Calculated properties

Within MACE-MPA-0 (machine-learned potential), ordered Pt2ZnSi0.75Ge0.25 (space group Cm, no. 8) is found to have a Hill-averaged shear modulus G_H of 40.75 GPa, a modulus of elasticity (Hill average) of 108.6 GPa, a maximum zone-centre vibrational frequency of the computational cell of 346.5 cm^-1, an energy relative to the composition-weighted average of Pt2ZnSi and Pt2ZnGe in their P21/m forms of 1.822 meV atom⁻¹, a Poisson's ratio (Voigt–Reuss–Hill average) of 0.333 and a longitudinal wave velocity of the polycrystalline aggregate of 3.574 km/s. Within HSE06, the NbTiSi (10-10) surface (space group P-62m, no. 189) (11.7 Å thick film) (remark: doubtful: it includes the strain energy of another functional's geometry) is found to have a specific surface energy of 2.71 J/m^2.